diffusion of the pair of substitutional Cl and a vacancy on Si sites along the (114)[1-10] symmetric tilt grain boundary in C11b WSi2 by DFT-r2SCAN (remark: not checked against measurements) => activation energy for migration along [1-10] 2.22 eV, activation energy for migration along [22-1] 4.12 eV, excess migration barrier over bulk for the easiest direction 0.65 eV, migration barrier in the easiest direction minus the bulk's, plus the segregation energy -2.29 eV
CuAu-I ordered In0.5Ga0.5As, Pd_i migration, an ordered alloy, path: the lowest for long-range travel within one plane, charge 0 by DFT-PBEsol (remark: not checked against measurements) => migration energy barrier 0.18 eV
single titanium atom adsorbed on the Si-terminated (110) facet of TiSi2 in the C49 structure, outermost atoms shifted to the lowest-energy configuration found without enlarging the as-cut cell by RPBE (remark: the same calculation in r2SCAN missed its lab check on pure metals' adatoms; its lowest form is Si vacancy plus Ti on Si's site plus 2 × Si adatom; a lower path may exist; a lower form of the defect may exist; may not be converged with the cell's size; uses lower magnetic states in which it wasn't relaxed; this form of the face wouldn't be stable in equilibrium) => E_m (∥ [001]) 1.18 eV, Arrhenius activation energy for diffusion (formation + migration) in direction [001], stoichiometric material at 300 °C 2.22 eV, transition-state energy above the lowest-lying metastable state on the migration path along [001] 0.92 eV, transition-state energy relative to the unreconstructed defect for migration along [001] 0.70 eV, migration barrier perpendicular to [001] 2.30 eV, effective diffusion barrier across [001], formation energy plus migration barrier, stoichiometric crystal at 300 °C 3.34 eV
sphalerite (ZnS), Cl_i migration, path: the lowest for long-range travel, charge +1 by DFT-r2SCAN (remark: not checked against measurements) => migration energy barrier 0.72 eV